Calculated properties

In₄Ga₃AlSb₈ (space group P-4m2) by DFT (PBEsol) → ΔE_f -0.08 eV atom⁻¹
Ag5Ge (space group Amm2) by rMS-RPBEl (remark: doubtful: it includes the strain energy of another functional's geometry) → ΔE_f 0.04 eV atom⁻¹
MgCu2SiSSe3 (space group P1), P1 order with 50% unlike pairs by r2SCAN meta-GGA → ΔE_f -0.68 eV atom⁻¹
TlAuCdS₂ (space group P2/c) by DFT-LDA → ΔE_f -0.36 eV atom⁻¹
CuRuFeAl (space group F-43m) by DFT (PBEsol) → ΔE_f -0.05 eV atom⁻¹
CrBrI₂ (space group Ama2) by SevenNet-l3i5 (machine-learned potential) (remark: not the ground state; doubtful: it includes the strain energy of another functional's geometry) → ΔE_f -0.61 eV atom⁻¹
Sr₃RuO₆ (space group R-3) by AM05 (remark: doubtful: it includes the strain energy of another functional's geometry) → ΔE_f -2.22 eV atom⁻¹
SnGe₄S₃Te₂ (space group I4mm) by rSCAN (remark: doubtful: it includes the strain energy of another functional's geometry) → ΔE_f -0.11 eV atom⁻¹